Crystal & Symmetry & System & Theory & Remark & Magnetic moment [μB/atom] \\
\hline
MnPt5 & Cmmm & -2% biaxial strain in the (010) plane & hybrid DFT (HSE06) & - & 0.98 \\
FrOsF6 & R-3m & +1% biaxial strain in the (10-10) plane & DFT (r2SCAN) & - & 0.38 \\
InNiBi & F-43m & on the lattice of InNiSb & TM & - & 0.00 \\
hexagonal SrPdNi$_4$ & P$\bar{6}$m2, no. 187 & - & optB86b-vdW & - & 0.34 \\
rhombohedral AuCrSe$_2$ & R3m, no. 160 & - & DFT (PBEsol) & - & 0.75 \\
rhombohedral VMoF$_6$ & R$\bar{3}$, no. 148 & +2.25% uniaxial deformation along [11$\bar{2}$0] & AM05 & - & 0.62 \\
Ba2ScRuO6 & R-3m & keeping the Ba2LaRuO6 lattice & vdW-DF-cx+U & - & 0.30 \\
trigonal ZrVI$_6$ & P$\bar{3}$1m, no. 162 & - & DFT-LDA & not the ground state & 0.31 \\